When Hf6OsSb2 in P-62m is calculated with DFT (r2SCAN), the total magnetic moment per atom is 0.00 Bohr magnetons per atom.

We ran DFT (r2SCAN) on Hf2Ti2Nb3H in I-4m2 and found that its total magnetic moment per atom is 0.00 Bohr magnetons per atom.